First-principles data

## initially clean buckled-dimer Si(100)-p(2×2) with 10.2 Cl atoms added per nm², one impact of a neutral 50 eV Ar atom, along the surface normal, aimed 0.1 Å off the outermost atom (Cl), line of flight 0.10 Å from Cl located 1.0 Å above the top and 1.68 Å from Si at the top, substrate at 0 K, depths positive below the host's highest atom, negative above
r²SCAN molecular dynamics results
remark: one trajectory, not a mean
projectile depth position (t = 0.8 fs): -4.70 Å
projectile depth position (t = 5 fs): -4.05 Å
projectile depth position (t = 9.2 fs): -3.40 Å
projectile depth position (t = 13.6 fs): -2.76 Å
projectile depth position (t = 18.9 fs): -2.14 Å
projectile depth position (t = 20.3 fs): -2.05 Å